{"formula": "Y2CS", "sg": "R-3m, No. 166", "case": "neutral V_C, 28 atoms/cell", "xc": "r²SCAN", "mean outward shift of the defect site's first shell of neighbours [Å]": 0.138, "largest shift of a host atom [Å]": 0.142}
{"formula": "Zr2Pt2GaAl", "sg": "P-6m2, No. 187", "xc": "rVV10", "density of states within about 0.4 eV of the Fermi level [states/eV per atom]": 0.671}
{"formula": "strontium trisulfide (SrS3)", "sg": "Aea2, No. 41", "case": "(100) slab, thickness t = 16.9 Å", "xc": "GGA-PBEsol", "surface energy [J/m2]": 0.3}
{"formula": "Ca3LaPd4", "sg": "P4/mmm", "xc": "HSEsol", "density of states within about 0.4 eV of the Fermi level [states/eV per atom]": 0.299}
{"formula": "CdZnSnPbAs4", "sg": "I-4, No. 82", "xc": "HSE", "remark": "doubtful: it includes the strain energy of another functional's geometry", "formation energy [eV/atom]": -0.2}
{"formula": "Ti8Ir2Ga", "sg": "C2/m, No. 12", "case": "(100) slab, thickness t = 11.3 Å", "xc": "HISS", "work function [eV]": 3.8}
{"formula": "SrAgVO4", "sg": "P21/m, No. 11", "case": "neutral v_Sr, 28 atoms/cell", "xc": "r²SCAN", "theoretical widest gap near the Fermi level [eV]": 2.613, "theoretical gap between filled and empty levels [eV]": 0.113}
{"formula": "Rb4NiO4", "sg": "C2/m, No. 12", "xc": "HSE", "magnetic moment [μB/atom]": 0.2}
{"formula": "SrY2F8", "sg": "C2/m, No. 12", "xc": "TASK", "theoretical band gap [eV]": 9.6}
{"formula": "Ca2ScSbO6", "sg": "P21/c, No. 14", "case": "(010) slab, thickness t = 11.3 Å", "xc": "r2SCAN+D3(BJ)-ATM", "electron affinity [eV]": 3.5}
{"formula": "Y4Ag", "sg": "I4/mmm", "xc": "OFR2", "density of states within about 0.2 eV of the Fermi level [states/eV per atom]": 1.533}
{"formula": "FeCoNi", "sg": "Pnma, No. 62", "case": "(001) slab, thickness t = 14.9 Å", "xc": "HISS", "remark": "doubtful: it includes the strain energy of another functional's geometry", "surface energy [J/m2]": 1.5}